First-principles data

Crystal; Symmetry; Case; Functional; Remark; Result; expt.
LiYBr₄; C2/m; -; rVV10; -; formation energy from the elements -2.04 eV/atom; -
Ta₃NbRe₂; P4/mmm; -; r²SCAN; -; lowest zone-center optical phonon frequency (negative if imaginary) 87.66 cm^-1; -
Sc₂SeS; R3m; -; SCAN+rVV10; -; "D(E) averaged from about 0.2 eV below to about 0.2 eV above E_F 0.469 states/eV per atom; Fermi-surface average of v_F 2.965 10⁵ m/s"; -
Tl₂PtCl₆; Fm3̄m; -; WC; -; formation energy from the elements -1.03 eV/atom; -
ScAlF₆; R3̄; -; GGA-PBEsol; -; volume per atom 13.9 Å3/atom; -
ScKTe₂; P4̄2₁m; -; MS-B86bl; -; formation energy from the elements -1.06 eV/atom; -
Ag₄In₃SnSb₄; Pm; -; r²SCAN; -; formation energy from the elements 0.10 eV/atom; -
CsCdSb; P63/mmc; -; GGA-PBEsol; -; "C44 10.25 GPa; Poisson's ratio (Voigt–Reuss–Hill average) 0.243; longitudinal acoustic velocity (polycrystalline average) 2.836 km/s; transverse wave speed c_T in a polycrystalline solid 1.652 km/s; Debye temperature from elastic constants 160.6 K"; -
Sc6GaN7; I4/mmm; -; GGA-PBEsol; -; lowest zone-center optical phonon frequency (negative if imaginary) -39.48 cm^-1; -
Ti₂Nb₄Ni₅Ru; I4mm; -; BEEF-vdW; -; volume per atom 14.4 Å3/atom; -
CdB₂C₂; Pnnm; -; PET-OMat-S (machine-learned potential); -; volume per atom 11.4 Å3/atom; -
TiNiSb; F4̄3m; -; r²SCAN; -; "electron-phonon coupling strength λ 0.501; average distance an electron travels between collisions at 300 K 2.371 nm"; -
CaAg₂GeS₄; I222; ε_[100] = -0.75%, uniaxial; DD-RSH-CAM; -; theoretical smallest direct gap 2.353 eV; -
SrCaPtAu; F-43m; -; GGA-PBEsol; -; volume per atom 23.3 Å3/atom; -
Al₄N₃P; Pm; -1.5% biaxial strain parallel to (001); HISS; without LO-TO splitting; highest-frequency Γ mode without LO–TO splitting 770 cm^-1; -
Nb₄Ru; Fmmm; -; GGA-PBEsol; -; Debye temperature from elastic constants 317.1 K; Nb0.8Ru0.2 (alloy, Im-3m): Debye temperature = 330 K
NbWS₃Se; P3m1; -; r2SCAN+D3(BJ); -; formation energy from the elements -1.03 eV/atom; -
Ta₂RhRu; P4/mmm; with the lattice vectors of Ta₂RhCo; HSE; -; theoretical electronic band gap 0.00 eV; -
TlInZnSiTe4; I222; -; r2SCANh+SOC; -; theoretical electronic band gap 0.55 eV; -
ScHfAl₄; F4̄3m; -; r²SCAN; -; lowest zone-center optical phonon frequency (negative if imaginary) 151.1 cm^-1; -
MgSc₂Ru; P4/mmm; -; MACE-MPA-0 (machine-learned potential); without LO-TO splitting; highest-frequency Γ mode without LO–TO splitting 227 cm^-1; -
CaRh₂AlSi; I4mm; pressurized to 5 GPa; rMS-RPBEl; -; D(E) averaged from about 0.2 eV below to about 0.2 eV above E_F 0.416 states/eV per atom; -
Ni₆Ga₄AlIn; I4/mmm; -; LDA; -; D(E) averaged from about 0.4 eV below to about 0.4 eV above E_F 0.437 states/eV per atom; -
FeCo₂AlC; P4/mmm; +2% biaxial strain in (100), no Poisson relaxation; GGA-PBEsol; -; net magnetic moment μ 0.21 μB/atom; -
InGaZnO₄; R3m; -2% biaxial strain parallel to (0001); GGA-PBEsol; -; volume per atom 11.5 Å3/atom; -
Cs₂Ca₂PAs; P4mm; -; r²SCAN; -; "lattice parameter a 5.132 Å; cell parameter along the c axis 8.201 Å; density 3.474 g/cm3; average nearest-neighbor distance 3.185 Å; avg. distance from P to its 4 NNs 2.907 Å"; -
Ca3SeC3; P-6m2; +2% biaxial strain in the (0001) plane, other dimensions held; HSE; -; theoretical electronic band gap 1.99 eV; -
Na₃WO₃F₃; R3; under uniaxial strain of +2.4% in the [0001] direction, other dimensions fixed; r²SCAN; -; "ΔE vs. the undeformed cell 1.686 meV per atom; σ_uniaxial (tensile > 0) 1.685 GPa"; -
RbCrS₂; R3m; +2% biaxial strain parallel to (101̄0); MS-PBEl; -; volume per atom 22.9 Å3/atom; -
LiAg2NbSe4; P-42m; -; GGA-PBEsol; -; "hole effective mass (harmonic mean over directions) 0.692 m₀; G_VRH 8.53 GPa; Young's modulus (Voigt–Reuss–Hill average) 22.15 GPa; C11 55.41 GPa; C12 9.45 GPa; C13 4.35 GPa"; -
Pb₂SrS₃; P3̄m1; -; GGA-PBEsol; doubtful; "orientationally averaged electronic relative permittivity ε_r,∞ 9.396; direction-averaged n(0) 3.065"; -
Ti₃AuAl₂; P4/mmm; -; MACE-MPA-0 (machine-learned potential); -; lowest zone-center optical phonon frequency (negative if imaginary) 78.12 cm^-1; -